Simulation summary

| Crystal | Space group | Case | Functional | Remark | Result |
|---|---|---|---|---|---|
| one extra Sr atom in organosilicate glass (SiCOH) with a 1:1 methyl:Si ratio | - | Fermi level at mid-gap | HSE06 on r2SCAN geometries | not checked against measurements; the glass is a bond-switching model | ground-state charge state 2 e |
| silicon carbide | P6₃mc | Si interstitial at the Si-core 90° basal Shockley partial dislocation, 4H polytype, Burgers vector 1/3⟨1-100⟩, line along ⟨11-20⟩, glide plane (0001), core structure: glide set, with the double-period reconstruction, one defect per 12.3 Å of line | HSE06 on r2SCAN geometries | not checked against measurements | most stable charge state at the dislocation core with the Fermi level at mid-gap 1 e; thermodynamically stable defect charge state in bulk, midgap Fermi level 2 e; Fermi level above the bulk VBM at which the defect at the core changes between charge states +2 and +1 1.29 eV; Fermi level above the bulk VBM at which the defect at the core changes between charge states +1 and 0 1.97 eV; Fermi level above the bulk VBM at which the defect at the core changes between charge states 0 and -1 2.56 eV; bulk defect level (+3/+2) above E_v 0.87 eV |
| extra lithium atom in CH₂-bridged organosilicate glass (SiCOH) with a CH₂ bridge fraction of 0.25 | - | Fermi level at mid-gap | r²SCAN | not checked against measurements; the glass is a bond-switching model | ground-state charge state 1 e |
| Cd interstitial in hydrogenated amorphous silicon nitride (a-SiN:H, 20 at.% H) | - | Fermi level at mid-gap | HSE06 on r2SCAN geometries | not checked against measurements; the glass is a bond-switching model; no lower charge was tried | ground-state charge state 0.00 e |
| added Mg atom in a-Al₂O₃ | - | Fermi level at mid-gap | r²SCAN | not checked against measurements; a learned potential made the glass | ground-state charge state 2 e |
| one Ga atom dissolved in the fluorosilicate dielectric (SiOF) with 7% F | - | Fermi level at mid-gap | DD-PBE0 on r2SCAN geometries | not checked against measurements; the glass is a bond-switching model | ground-state charge state 1 e |
| an extra In atom in porous organosilicate glass (SiCOH) with two methyl groups to three Si | - | Fermi level at mid-gap | DD-PBE0 on r2SCAN geometries | not checked against measurements; the glass is a bond-switching model | ground-state charge state 1 e |
| germanium | Fd-3m | fluorine interstitial at the 90° Shockley partial, Burgers vector 1/6⟨112⟩, line along ⟨110⟩, glide plane (111), core structure: glide set, with the double-period reconstruction, one defect per 16.1 Å of line | HSE06 on r2SCAN geometries | not checked against measurements; an electronic state is unsure | most stable charge state at the dislocation core with the Fermi level at mid-gap -1 e; thermodynamically stable defect charge state in bulk, midgap Fermi level -1 e; Fermi level above the bulk VBM at which the defect at the core changes between charge states +1 and -1 0.24 eV; bulk defect level (+1/-1) above E_v 0.14 eV |
| GaN | P63mc | S on N's site at the threading edge (a-type) dislocation, Burgers vector 1/3⟨11-20⟩, line along [0001], glide plane (1-100), core structure: 5/7 ring, one defect per 10.4 Å of line | HSE06 on r2SCAN geometries | not checked against measurements | ground-state charge of the core-segregated defect, Fermi level 51% of the gap above the valence band edge 1 e; lowest-formation-energy charge state in the bulk crystal, E_F − E_V = 51% of E_g 1 e; Fermi level above the bulk VBM at which the defect at the core changes between charge states +1 and -1 2.66 eV |
| Cs dissolved interstitially in a-SiCN:H with 39% H | - | Fermi level at mid-gap | HSE06 on r2SCAN geometries | not checked against measurements; the glass is a bond-switching model | ground-state charge state 1 e |
| added La atom in a-Si₂N₂O | - | Fermi level at mid-gap | r2SCAN+rVV10 on r2SCAN geometries | not checked against measurements; a learned potential made the glass; the guest binds to a flaw of the glass in some cells | ground-state charge state 1 e |
| additional Cu atom in BPSG containing three B and two P atoms for every 14 Si atoms | - | Fermi level at mid-gap | r²SCAN | not checked against measurements; the glass is a bond-switching model | ground-state charge state 1 e |
| added Li atom in a-Si₄O₅N₂ | - | Fermi level at mid-gap | r²SCAN | not checked against measurements; a learned potential made the glass | ground-state charge state 1 e |
| silicon | Fd-3m | Si-site N impurity at the 30-degree Shockley partial dislocation, Burgers vector 1/6⟨112⟩, line along ⟨110⟩, glide plane (111), core structure: glide set, with its core atoms paired along the line, one defect per 15.4 Å of line | HSE06 on r2SCAN geometries | not checked against measurements | most stable charge state at the dislocation core with the Fermi level at mid-gap 0.00 e; thermodynamically stable defect charge state in bulk, midgap Fermi level 0.00 e; Fermi level above the bulk VBM at which the defect at the core changes between charge states +1 and 0 0.33 eV; bulk defect level (+1/0) above E_v 0.45 eV; bulk defect level (0/-1) above E_v 0.94 eV |
| one extra Ba atom in organosilicate glass (SiCOH) with a 1:1 methyl:Si ratio | - | Fermi level at mid-gap | HSE06 on r2SCAN geometries | not checked against measurements; the glass is a bond-switching model | ground-state charge state 2 e |
| Al dissolved interstitially in a-SiCN:H with 21% H | - | Fermi level at mid-gap | DD-PBE0 on r2SCAN geometries | not checked against measurements; the glass is a bond-switching model; no lower charge was tried; the guest binds to a flaw of the glass in some cells; an electronic state is unsure | ground-state charge state 0.00 e |
| added Ru atom in a-GeSe₂ | - | Fermi level at mid-gap | HSE06 on r2SCAN geometries | not checked against measurements; a learned potential made the glass; the guest binds to a flaw of the glass in some cells | ground-state charge state 0.00 e |
| isolated Cu atom dissolved interstitially in an amorphous Si-rich SiN:H dielectric (H atomic fraction 13%) | - | Fermi level at mid-gap | r²SCAN | not checked against measurements; the glass is a bond-switching model | ground-state charge state 1 e |
| an extra Al atom in amorphous SiO2 | - | Fermi level at mid-gap | DD-PBE0 on r2SCAN geometries | not checked against measurements; a learned potential made the glass | ground-state charge state 1 e |
| added Cu atom in a-La₂O₃ | - | Fermi level at mid-gap | r2SCAN+rVV10 on r2SCAN geometries | not checked against measurements; a learned potential made the glass | ground-state charge state 1 e |
| added Al atom in a-Y₂Si₂O₇ | - | Fermi level at mid-gap | HSE06 on r2SCAN geometries | not checked against measurements; a learned potential made the glass | ground-state charge state 3 e |
| an extra Al atom in amorphous InGaZnO4 | - | Fermi level at mid-gap | HSE06 on r2SCAN geometries | not checked against measurements; a learned potential made the glass | ground-state charge state 3 e |
| added K atom in a-Al₂O₃ | - | Fermi level at mid-gap | DD-PBE0 on r2SCAN geometries | not checked against measurements; a learned potential made the glass | ground-state charge state 1 e |
| added Fe atom in a-SiO₂ | - | Fermi level at mid-gap | PBEsol on r2SCAN geometries | not checked against measurements; a learned potential made the glass | ground-state charge state 1 e |